Calculated properties

## gaseous Te(NCO)2, name: bis(isocyanato)tellurium
binary-encounter-Bethe (BEB) theory on G0W0 levels//ωB97X-D3(BJ) results
remark: not checked against measurements
total electron-impact ionization cross section at 70 eV: 13.6 Å²
total electron-impact ionization cross section at 100 eV: 13.5 Å²
total electron-impact ionization cross section at 200 eV: 11.0 Å²
total electron-impact ionization cross section at 500 eV: 6.65 Å²
total electron-impact ionization cross section at 1000 eV: 4.08 Å²

## gaseous Co(CF3)(CO)4, name: tetracarbonyl(trifluoromethyl)cobalt
binary-encounter-Bethe (BEB) theory on Hartree-Fock orbitals with an ωB97M-V threshold results
remark: not checked against measurements; its ionization threshold is unsure
total electron-impact ionization cross section at 70 eV: 15.6 Å²
total electron-impact ionization cross section at 100 eV: 16.8 Å²
total electron-impact ionization cross section at 200 eV: 15.5 Å²
total electron-impact ionization cross section at 500 eV: 10.4 Å²
total electron-impact ionization cross section at 1000 eV: 6.64 Å²

## gaseous ZnCl(NiPr2), name: chloro(diisopropylamido)zinc
binary-encounter-Bethe (BEB) theory on G0W0 levels//ωB97X-D3(BJ) results
remark: not checked against measurements
total electron-impact ionization cross section at 70 eV: 25.5 Å²
total electron-impact ionization cross section at 100 eV: 25.1 Å²
total electron-impact ionization cross section at 200 eV: 20.4 Å²
total electron-impact ionization cross section at 500 eV: 12.3 Å²
total electron-impact ionization cross section at 1000 eV: 7.61 Å²

## gaseous TeCl(NMe2), name: chloro(dimethylamido)tellurium
binary-encounter-Bethe (BEB) theory on G0W0 levels//ωB97X-D3(BJ) results
remark: not checked against measurements
total electron-impact ionization cross section at 70 eV: 17.3 Å²
total electron-impact ionization cross section at 100 eV: 16.4 Å²
total electron-impact ionization cross section at 200 eV: 12.6 Å²
total electron-impact ionization cross section at 500 eV: 7.15 Å²
total electron-impact ionization cross section at 1000 eV: 4.28 Å²